RPBE at r2SCAN's lattice gives the point defect B$_{\mathrm{i}}$ in alpha-quartz SiO$_{2}$ (charge +1, C1 symmetry, local vibrational mode: the 3rd highest of 3, mainly a stretch of O-B, in a phonon gap) (remark: its lab check passed, but had no case like this; the structure may be metastable in r2SCAN; may lie within the host's longitudinal optical band) a harmonic wavenumber of 891 cm-1.
rev-vdW-DF2 gives the band of the wag of NH2 bonded to Hf and Si (the 2nd highest in wavenumber of 3 such; one mode per cell) at the reacting site before the step N-HfCl3* + NH3 → N-HfCl2(NH2)* + HCl (earlier: HfCl4 binds at N-H and loses Cl as HCl) on β-Si3N4(0001) with 6.0 NH2 and 6.0 NH per nm² (1.5 nm² cell) (remark: such values missed their lab check in r2SCAN+rVV10) a harmonic wavenumber of 894 cm-1.
RPBE at r2SCAN's lattice predicts that the point defect H$_{\mathrm{i}}$ in baddeleyite-type HfO$_{2}$ (charge +1, C1 symmetry, local vibrational mode: the highest of 2, mainly a stretch of O-H) has a harmonic wavenumber of 3416 cm-1.
rev-vdW-DF2 predicts that the band of the antisymmetric Si-H stretch of SiH2 bonded to C and Si (one mode per cell) at the reacting site after the step SiH3CH3(g) → SiH2CH3* + H* (at an adatom and the nearest rest atom (bare Si and bare Si)) on clean Si(111)-2×2 with adatoms (supercell cross-section 1.5 nm²) (remark: the product may have lower forms) has a harmonic wavenumber of 2109 cm-1.
ωB97X-D3(BJ) predicts that gaseous SbO2F⁻ (doublet, anion of: fluorodioxoantimony) has a harmonic wavenumber (mode 1 of 6 in ascending order) of 213 cm-1, a harmonic wavenumber (mode 2 of 6 in ascending order) of 216 cm-1, a harmonic wavenumber (mode 3 of 6 in ascending order) of 230 cm-1, a harmonic wavenumber (mode 4 of 6 in ascending order) of 522 cm-1, a harmonic wavenumber (mode 5 of 6 in ascending order) of 718 cm-1 and a harmonic wavenumber (mode 6 of 6 in ascending order) of 761 cm-1.
PBEsol at r2SCAN's lattice predicts that a nearest-neighbor O$_{\mathrm{i}}$–O$_{\mathrm{i}}$ pair in InGaZnO$_{4}$ (space group P2/m) (Ga and Zn ordered in rows, charge -2, C1 symmetry, local vibrational mode: the 2nd highest of 2) (remark: its lab check passed, but had no case like this; the structure may be metastable in r2SCAN; may depend on the cell's size and k-points) has a harmonic wavenumber of 788 cm-1.
RPBE at r2SCAN's lattice gives C on Al's site next to Zn on Al's site in alpha-Al2O3 (space group R-3c) (charge 0, C1 symmetry, local vibrational mode: the highest of 3) (remark: its lab check passed, but had no case like this) a harmonic wavenumber of 1453 cm-1.
PBEsol predicts that the band of the C-C stretch of CH3 bonded to C (mixed with the rock of CH3 bonded to C; skeletal bend at S bonded to C and three Co; one mode per cell) at the reacting site after the step EtSH → SEt* + H* (EtSH dissociates at a bond to H) on bare cobalt (0001) substrate (supercell cross-section 0.8 nm²) (remark: such values missed their lab check in r2SCAN+rVV10; the product may have lower forms) has a harmonic wavenumber of 1040 cm-1.
PBEsol predicts that interstitial H next to interstitial O in diamond-cubic Ge (space group Fd-3m) (at the measured lattice, charge +1, C2 symmetry, local vibrational mode: the 3rd highest of 5) has a harmonic wavenumber (64-site cell, one k-point) of 603 cm-1.
HSE06 at r2SCAN's lattice predicts that the point defect Si$_{\mathrm{Zn}}$ in wurtzite ZnO (space group P6$_{3}$mc) (charge +2, C3v symmetry, local vibrational mode: the 2nd highest of 3, mainly a stretch of O-Si) (remark: its lab check passed, but had no case like this) has a harmonic wavenumber of 836 cm-1.
PBEsol predicts that the band of the rock of CH3 bonded to C (mixed with the twist of CH2 bonded to C and S; the higher in wavenumber of 2 such; one mode per cell) at the reacting site after the step EtSH → SEt* + H* (EtSH dissociates at a bond to H) on bare molybdenum (110) substrate (supercell cross-section 1.1 nm²) (remark: such values missed their lab check in r2SCAN+rVV10; the product may have lower forms) has a harmonic wavenumber of 1193 cm-1.
r2SCAN gives the point defect N$_{\mathrm{O}}$ in ordered Hf$_{0.5}$Zr$_{0.5}$O$_{2}$ (space group Pc) (polar orthorhombic phase, Hf and Zr in alternate (001) planes, charge +3, at a 3-fold site of O, C1 symmetry, local vibrational mode: the 2nd highest of 2, mainly a stretch of O-N) (remark: its lab check passed, but had no case like this; the structure may be metastable in r2SCAN; may lie within the host's longitudinal optical band) a harmonic wavenumber of 815 cm-1, a harmonic wavenumber (¹⁵N in place of ¹⁴N at the defect's N) of 799 cm-1 and a harmonic wavenumber (¹⁸O in place of ¹⁶O at an O 1.46 Å from the defect's N) of 803 cm-1.
PBEsol gives the band of the Si-O stretch of OH bonded to Si (mixed with the motion of the slab's own bonds; bend of OH bonded to Si; the higher in wavenumber of 2 such; one mode per cell) on Si0.5Ge0.5(100), with OH on each dimer's Si and H on its Ge, on alternate sides of the row (supercell cross-section 1.2 nm²) (remark: one random arrangement of the alloy) a harmonic wavenumber of 856 cm-1.
HSE06 at r2SCAN's lattice predicts that a nearest-neighbor P$_{\mathrm{N}}$–Fe$_{\mathrm{Ga}}$ pair in wurtzite GaN (space group P6$_{3}$mc) (charge +1, C3v symmetry, local vibrational mode: the highest of 2, mainly a stretch of Fe-P, in a phonon gap) (remark: its lab check passed, but had no case like this) has a harmonic wavenumber of 403 cm-1.
PBEsol at r2SCAN's lattice predicts that a nearest-neighbor O$_{\mathrm{i}}$–H$_{\mathrm{i}}$ pair in baddeleyite (ZrO$_{2}$) (charge +1, at a 3-fold site of O, C1 symmetry, local vibrational mode: the highest of 3, mainly a stretch of O-H) has a harmonic wavenumber of 3327 cm-1.
RPBE at r2SCAN's lattice predicts that a nearest-neighbor Ga$_{\mathrm{i}}$–N$_{\mathrm{O}}$ pair in monoclinic Ga$_{2}$O$_{3}$ (charge +2, at a 3-fold site of O and a 4-fold site of Ga, C1 but nearly Cs symmetry, local vibrational mode: the only one, mainly a stretch of Ga-N) (remark: its lab check passed, but had no case like this) has a harmonic wavenumber of 847 cm-1.
rev-vdW-DF2 gives the band of the symmetric Si-C stretch of CH3 bonded to Si (one mode per cell) at the reacting site after the step O-H* + SiMe3(NMe2) → O-SiMe3* + HNMe2 on hydroxylated MgO(111), with 13.1 bridging OH per nm² (supercell cross-section 0.9 nm²) (remark: such values missed their lab check in r2SCAN+rVV10; the product may have lower forms) a harmonic wavenumber of 595 cm-1.
r2SCAN gives C on S's site next to interstitial H in 2H-MoS2 (space group P63/mmc) (2H polytype, at the measured lattice, charge -1, C3v symmetry, local vibrational mode: the 3rd highest of 5) a harmonic wavenumber of 627 cm-1, a harmonic wavenumber (D in place of the defect's H) of 605 cm-1 and a harmonic wavenumber (¹³C in place of ¹²C at the defect's C) of 607 cm-1.
ωB97X-D3(BJ) predicts that gaseous SFCl⁺ (doublet, cation of: chlorofluorosulfur) has a harmonic wavenumber (mode 1 of 3 in ascending order) of 327 cm-1, a harmonic wavenumber (mode 2 of 3 in ascending order) of 681 cm-1 and a harmonic wavenumber (mode 3 of 3 in ascending order) of 957 cm-1.
rev-vdW-DF2 gives the band of the S-H stretch of SH bonded to three Zn (2 modes per cell) on zinc-blende ZnS(110), with one H2S for each top Zn, a third of them split into SH and H (1.2 nm² cell) a harmonic wavenumber (intensity-weighted mean) of 2456 cm-1.
r2SCAN predicts that a nearest-neighbor C$_{\mathrm{O}}$–C$_{\mathrm{O}}$ pair in bixbyite In$_{2}$O$_{3}$ (space group Ia$\bar{3}$) (charge +4, C1 symmetry, local vibrational mode: the 3rd highest of 6 found about its light atoms) (remark: its lab check passed, but had no case like this; further local modes may be missing) has a harmonic wavenumber of 981 cm-1 and a harmonic wavenumber (¹³C in place of ¹²C at both of the defect's C) of 968 cm-1.
HSE06 at r2SCAN's lattice predicts that a nearest-neighbor H$_{\mathrm{i}}$–Sc$_{\mathrm{Si}}$ pair in 4H-SiC (4H polytype, charge 0, Cs symmetry, local vibrational mode: the highest of 4, mainly a stretch of C-H) has a harmonic wavenumber of 3122 cm-1.